* ordered Hf0.5Zr0.5N (R3m, no. 160): PET-MAD-S 1.6 (machine-learned potential) bulk modulus B0 183 GPa
* LaF3 (Pnma), +0.5% uniaxial strain along [100]: DFT (PBE) length of lattice vector a 7.033 Å, cell parameter along the b axis 7.361 Å, cell parameter along the c axis 4.549 Å, density 5.525 g/cc, ⟨dNN⟩ 2.463 Å, distance from lanthanum to the closest atom in its first coordination shell 2.459 Å [lab value: unstrained LaF3 (P-3c1): density 5.9 g/cm³ (293 K)]
* Ni2GeNb (Pmmn, no. 59): r2SCAN meta-GGA near-Fermi-level density of states (DOS, window half-width ≈ 0.2 eV) 0.879 states/eV per atom
* ordered In0.25Ga0.25Al0.5N (P-4m2, no. 115): AM05 formation energy -0.87 eV atom⁻¹
* LiFeHfO4 (I-4m2, no. 119): DFT (PBE) atomic volume 11.6 Å^3/atom
* Sr2Ta2O7 (Fd-3m): DFT (PBE) lowest q = 0 optical phonon frequency ν_opt (minus sign if imaginary) 48.57 1/cm, ε∞ (isotropic average) 4.954, n∞ (orientational average) 2.226, birefringence (ne − no) 0.000
* In4Ga3PAs6 (R3m, no. 160), -1.5% [0001] uniaxial strain: DFT (PBE) strain energy 1.868 meV/atom, uniaxial stress (tension positive) -1.462 GPa
* Sr2Y2CP2 (P-6m2, no. 187), +3% [1-100] uniaxial strain, lateral dimensions fixed: PET-MAD-S 1.6 (machine-learned potential) strain energy 7.424 meV/atom, uniaxial stress (tension positive) 2.875 GPa
* Ti6GaSb (P-6m2, no. 187), pressurized to 7.5 GPa: r2SCAN meta-GGA near-Fermi-level density of states (DOS, window half-width ≈ 0.2 eV) 0.890 states/eV per atom
* NbTi2Al6 (C222), on the lattice of NbW2Al6: r2SCAN meta-GGA ⟨dNN⟩ 2.653 Å, mean distance between the titanium site and the 10 closest atoms 2.754 Å
* Mn3VTaO9 (P21, no. 4): PBE+U highest spin moment of any atom 4.420 μB
* TaNbO5 (Pmn21, no. 31), under biaxial strain of +1.5% in the (001) plane: SevenNet-0 (machine-learned potential) strain energy 4.378 meV/atom, mean biaxial stress (tension positive) 3.128 GPa
* BiSb3Se6, two-dimensional structure, isotropic in-plane strain of +0.75%: DFT (PBEsol) strain energy 0.826 meV/atom, average in-plane stress (tensile positive) 0.652 N/m
* Cd4Hg2SSe5 (P3m1, no. 156), under biaxial strain of +0.8% in the (11-20) plane: PBE+D3 theoretical band gap Eg 0.00 eV
* CsCl-type InSe: revTPSS (remark: doubtful: it includes the strain energy of another functional's geometry) total-energy difference E − E_I4/mcm 180.9 meV/atom
* alpha-Zr, under biaxial strain of +2% in the (10-10) plane: MACE-MPA-0 (machine-learned potential) (remark: without LO-TO splitting) top zone-centre optical mode 92 1/cm